Compound, Case, Functional, Remark, "Energy of the transition state less that on the clean surface, both relative to the gas [eV]"
ALD surface step CH3OH* + I* → CH3O* + HI* on Mo(321) with 5.4 nm⁻² of preadsorbed I, in-plane cell area 1.11 nm², r²SCAN+rVV10//rev-vdW-DF2, the same calculation in rev-vdW-DF2 missed its lab check on clean surfaces' barriers; it binds differently on the clean surface, 1.60
elementary step H2O* → OH* + H* on the Ru(0001) surface precovered by 3.1 Me-amd nm⁻², "1.59 nm² cell, Me-amd: N,N'-dimethylacetamidinate", optB88-vdW//rev-vdW-DF2, the same calculation in rev-vdW-DF2 missed its lab check on clean surfaces' barriers; the clean surface's cell may differ in width, -0.25
N2H4* dissociation into NH2NH* + H* on the Ir(211) surface at an acac coverage of 1.6 nm⁻², "1.82 nm² cell, acac: acetylacetonate", rev-vdW-DF2, this method missed its lab check on clean surfaces' barriers; the layer has a lower arrangement that the search missed; the layer rearranges into a lower form than its reference; the search may have missed a lower arrangement of the layer; the clean surface's cell may differ in width, 0.06
reaction Rh(cod)(Cp)* → Rh(cyclo[CH2CH2CHCHCH2CHCHCH])(Cp)* + H* on Rh(211) precovered with 7.9 NH per nm², "1.78 nm² cell, cod: 1,5-cyclooctadiene", r²SCAN+rVV10//rev-vdW-DF2, the same calculation in rev-vdW-DF2 missed its lab check on clean surfaces' barriers; the slab's lower magnetic state isn't used; it binds differently on the clean surface, 3.23